Calculated properties

Crystal, Symmetry, Theory, "ε″ (interband, 0.5 eV)", "ε″ (interband, 0.75 eV)", "ε″ (interband, 1 eV)", "ε″ (interband, 1.25 eV)", "ε″ (interband, 1.5 eV)", "ε″ (interband, 2 eV)"
orthorhombic VRuIr2, Ama2, r2SCAN, 102, 55, 35, 43, 46, 47